Calculations on a two-dimensional (2D) nanosheet of HfSSe [Cm] (2 layers) with PBE+D3(BJ) yield a theoretical direct gap E$_g$,dir of 0.757 eV.

Calculations on the (100) surface of HfZrO4 [Pmmn] (7.1 Å film) with DFT (PBEsol) yield a theoretical direct gap E$_g$,dir of 3.558 eV.

Calculations on a two-dimensional (2D) nanosheet of brucite (MgH$_2$O$_2$) (2 layers) with HSE06@PBE yield a theoretical direct gap E$_g$,dir of 5.025 eV.

With HSE06@PBE, we obtain for tetragonal TlInSe$_2$ a theoretical direct gap E$_g$,dir of 0.885 eV. Experimentally, TlInSe2 (I4/mcm) has a smallest direct gap of 1.36 eV (TlSe type, single crystal, forbidden direct transition, extrapolated to zero pressure, optical absorption).